DFT results

When Zn3AuCa2Ge4 (space group #115) is calculated with r2SCAN meta-GGA, the product of resistivity and electron mean free path along the least favourable axis is 55.0 ×10⁻¹⁶ Ω m².

When Pd4LaAs2 (space group #65) is calculated with r2SCAN meta-GGA, the product of resistivity and electron mean free path along the least favourable axis is 16.6 ×10⁻¹⁶ Ω m².

When NiSbTe3 (space group C2/m) is calculated with r2SCAN+rVV10, the product of resistivity and electron mean free path along the least favourable axis is 41.8 ×10⁻¹⁶ Ω m².

When Sr2Zn3Al5 (space group Ibam) is calculated with r2SCAN meta-GGA, the product of resistivity and electron mean free path along the least favourable axis is 16.8 ×10⁻¹⁶ Ω m².

When Ni15Co2Sc2 (space group #166) is calculated with r2SCAN meta-GGA, the product of resistivity and electron mean free path along the least favourable axis is 14.8 ×10⁻¹⁶ Ω m² and the charge-current spin polarization P_j is 59 %.

When YZnSn2 (space group P4/mmm) is calculated with r2SCAN meta-GGA, the product of resistivity and electron mean free path along the least favourable axis is 12.7 ×10⁻¹⁶ Ω m².

We ran r2SCAN meta-GGA on GaZn3Cu6 (space group #11) and found that its product of resistivity and electron mean free path along the least favourable axis is 8.90 ×10⁻¹⁶ Ω m².

When Zn3Au4MgLa2 (space group #115) is calculated with r2SCAN meta-GGA, the product of resistivity and electron mean free path along the least favourable axis is 20.2 ×10⁻¹⁶ Ω m².

We ran r2SCAN meta-GGA on Ru4Y3Si12 (space group #64) and found that its product of resistivity and electron mean free path along the least favourable axis is 53.1 ×10⁻¹⁶ Ω m².

We ran r2SCAN meta-GGA on ZnAg4Mg2Ca (space group #166) and found that its product of resistivity and electron mean free path along the least favourable axis is 14.3 ×10⁻¹⁶ Ω m².

When Sc3ZrAl2 (space group P4/mmm) is calculated with r2SCAN meta-GGA, the product of resistivity and electron mean free path along the least favourable axis is 43.6 ×10⁻¹⁶ Ω m².

When Al2Cu2Pt2TiSc (space group #115) is calculated with r2SCAN meta-GGA, the product of resistivity and electron mean free path along the least favourable axis is 16.9 ×10⁻¹⁶ Ω m².

We ran r2SCAN meta-GGA on La2Zn15Al2 (space group R-3m) and found that its product of resistivity and electron mean free path along the least favourable axis is 25.1 ×10⁻¹⁶ Ω m².

We ran r2SCAN meta-GGA on Ta4GeC2P (space group #187) and found that its product of resistivity and electron mean free path along the least favourable axis is 18.4 ×10⁻¹⁶ Ω m².

When Zn2RbCs3F9 (space group #164) is calculated with r2SCAN meta-GGA, the product of resistivity and electron mean free path along the least favourable axis is 139 ×10⁻¹⁶ Ω m² and the charge-current spin polarization P_j is -100 %.

We ran r2SCAN meta-GGA on Au6AgMn2 (space group #12) and found that its product of resistivity and electron mean free path along the least favourable axis is 23.3 ×10⁻¹⁶ Ω m².

When Ni6CaSb4 (space group #187) is calculated with r2SCAN meta-GGA, the product of resistivity and electron mean free path along the least favourable axis is 18.8 ×10⁻¹⁶ Ω m².

We ran r2SCAN meta-GGA on Rh2CuZn (space group Cm) and found that its product of resistivity and electron mean free path along the least favourable axis is 12.9 ×10⁻¹⁶ Ω m².

We ran r2SCAN meta-GGA on Pd3TiSc2 (space group #65) and found that its product of resistivity and electron mean free path along the least favourable axis is 19.9 ×10⁻¹⁶ Ω m².

We ran r2SCAN meta-GGA on Zn4LaCa2Si4 (space group #71) and found that its product of resistivity and electron mean free path along the least favourable axis is 53.3 ×10⁻¹⁶ Ω m².

When Zr6GeP2 (space group #189) is calculated with r2SCAN meta-GGA, the product of resistivity and electron mean free path along the least favourable axis is 45.0 ×10⁻¹⁶ Ω m².

When Sc2Zn17 (space group R-3m) is calculated with r2SCAN meta-GGA, the product of resistivity and electron mean free path along the least favourable axis is 19.6 ×10⁻¹⁶ Ω m².

We ran r2SCAN meta-GGA on AlPdY2 (space group #123) and found that its product of resistivity and electron mean free path along the least favourable axis is 21.2 ×10⁻¹⁶ Ω m².

We ran r2SCAN meta-GGA on RhPd3Te2 (space group #72) and found that its product of resistivity and electron mean free path along the least favourable axis is 19.4 ×10⁻¹⁶ Ω m².